Computed values

SiO2(101) (α-cristobalite, OSiMe3: 2.4 nm⁻², OH: 2.4 nm⁻²), surface Si atom (bonded to O and 2 C, and to O of the adsorbate; 1.3 Å below the adsorbate-free surface's top heavy atom) beside reacted HCOOH (turned into C2H5O2 (with CH3 from the slab, on Si)), surface concentration Γ = 0.61 nm⁻²
functional: r2SCAN ΔSCF on r2SCAN+rVV10 geometries
remark: its lab check passed, but had no case like this; one of several forms of this termination; other products may be lower
Si 2p3/2 binding energy (referenced to the vacuum level of the adsorbate-free surface, calibrated to one measured line): 106.55 eV
Si 2p3/2 core-level shift with respect to the substrate line: -1.29 eV
initial-state component of the Si 2p3/2 binding energy shift with respect to the substrate line: -1.13 eV
core-hole screening contribution to the Si 2p3/2 BE shift relative to the substrate signal: -0.16 eV